Computed values

## OH-terminated wz-CoO(0001), 5.7 bridge-bonded OH per nm², a model for cobalt's native oxide, reaction MoCl5 → MoCl4* + Cl* at a full inhibitor layer of 3-hexyne (bound by hexyne + H* → C6H11*; 2.8 per nm²), less one molecule per cell,, 10 Pa gas pressure, 1.40 nm² cell
transition-state theory on rev-vdW-DF2//r²SCAN+rVV10 results
remark: not checked against measurements; a surface atom is drawn up, over an unknown barrier; the product can fall back, so it assumes a further step that takes 1 s; this method nearly closes the oxide's gap; with estimated vibrations
log10 of net reaction events per site per second at 250 °C, disregarding competing reactions: 3.8
log10 of net reaction events per site per second at 400 °C, disregarding competing reactions: 3.2
log10 of net reaction events per site per second at 550 °C, disregarding competing reactions: 2.7